First-principles data

At the r²SCAN+rVV10 level, RbCdScSe3 in P21/m, #11 shows a V_zz(Sc) of 1.33 ×10²¹ V/m², an EFG asymmetry parameter η at the Sc site of 0.61, a Sc quadrupolar coupling constant C_Q (absolute value) of 7.10 MHz and a highest-frequency Sc NQR line of 1.46 MHz.
At the DFT (r2SCAN) level, La2Pd4AlSn3 in P-4m2 shows a V_zz(La) of 3.39 ×10²¹ V/m², an EFG asymmetry parameter η at the La site of 0.58, a La quadrupolar coupling constant C_Q (absolute value) of 16.9 MHz, a highest-frequency La NQR line of 3.50 MHz, a V_zz(Al) of -1.12 ×10²¹ V/m² and an EFG asymmetry parameter η at the Al site of 0.00.
According to DFT (r2SCAN), MgIn12Sn6 in R-3, #148 has a V_zz(Mg) of -0.70 ×10²¹ V/m², an EFG asymmetry parameter η at the Mg site of 0.00, a Mg quadrupolar coupling constant C_Q (absolute value) of 3.37 MHz, a highest-frequency Mg NQR line of 1.01 MHz, a V_zz(Sn) of 8.00 ×10²¹ V/m² and an EFG asymmetry parameter η at the Sn site of 0.63.
At the DFT (r2SCAN) level, ScIrIn2 in Cmcm, #63 shows a V_zz(Sc) of 5.82 ×10²¹ V/m², an EFG asymmetry parameter η at the Sc site of 0.60, a Sc quadrupolar coupling constant C_Q (absolute value) of 31.0 MHz, a highest-frequency Sc NQR line of 6.38 MHz, a V_zz(In) of -10.4 ×10²¹ V/m² and an EFG asymmetry parameter η at the In site of 0.08.
At the r²SCAN+rVV10 level, Tl5At2Cl3 in C2/m, #12 shows a V_zz(At) of 4.61 ×10²¹ V/m² and an EFG asymmetry parameter η at the At site of 0.52.
At the DFT (r2SCAN) level, CaCu2Zn4 in I4/mmm, #139 shows a V_zz(Ca) of -0.57 ×10²¹ V/m², an EFG asymmetry parameter η at the Ca site of 0.00, a Ca quadrupolar coupling constant C_Q (absolute value) of 0.564 MHz, a highest-frequency Ca NQR line of 0.121 MHz, a V_zz(Cu) of -2.33 ×10²¹ V/m² and an EFG asymmetry parameter η at the Cu site of 0.00.
According to DFT (r2SCAN), Pd5Au5Zn2 in C2/m has a V_zz(Zn) of -1.68 ×10²¹ V/m², an EFG asymmetry parameter η at the Zn site of 0.14, a Zn quadrupolar coupling constant C_Q (absolute value) of 4.97 MHz and a highest-frequency Zn NQR line of 1.49 MHz.
At the DFT (r2SCAN) level, TiAgIn in Cmcm shows a V_zz(Ti) of 0.48 ×10²¹ V/m², an EFG asymmetry parameter η at the Ti site of 0.41, a Ti quadrupolar coupling constant C_Q (absolute value) of 2.89 MHz, a highest-frequency Ti NQR line of 0.609 MHz, a V_zz(Ag) of 0.95 ×10²¹ V/m² and an EFG asymmetry parameter η at the Ag site of 0.26.
At the r²SCAN+rVV10 level, Tl2TiSb2Se6 in C2/m, #12 shows a V_zz(Sb) of -0.94 ×10²¹ V/m², an EFG asymmetry parameter η at the Sb site of 0.67, a Sb quadrupolar coupling constant C_Q (absolute value) of 12.4 MHz and a highest-frequency Sb NQR line of 3.46 MHz.
At the r²SCAN+rVV10 level, BaAg2SiSe2S2 in C2 shows a V_zz(Se) of 21.8 ×10²¹ V/m², an EFG asymmetry parameter η at the Se site of 0.84, a V_zz(S) of 9.44 ×10²¹ V/m², an EFG asymmetry parameter η at the S site of 0.81, a S quadrupolar coupling constant C_Q (absolute value) of 15.8 MHz and a highest-frequency S NQR line of 8.75 MHz.
According to DFT (r2SCAN), LaFeCoP2 in I-4m2, #119 has a V_zz(Co) of -1.22 ×10²¹ V/m², an EFG asymmetry parameter η at the Co site of 0.00, a Co quadrupolar coupling constant C_Q (absolute value) of 12.4 MHz, a highest-frequency Co NQR line of 2.66 MHz, a V_zz(P) of -0.86 ×10²¹ V/m² and an EFG asymmetry parameter η at the P site of 0.12.
At the DFT (r2SCAN) level, La3ZnSi3 in Imm2, #44 shows a V_zz(Zn) of 2.95 ×10²¹ V/m², an EFG asymmetry parameter η at the Zn site of 0.40, a Zn quadrupolar coupling constant C_Q (absolute value) of 8.69 MHz and a highest-frequency Zn NQR line of 2.53 MHz.